First-principles data

Formula	Space group	Functional	ΔHf [eV/atom]
orthorhombic BaSrIn2N2	Imma, no. 74	PBEsol	-0.46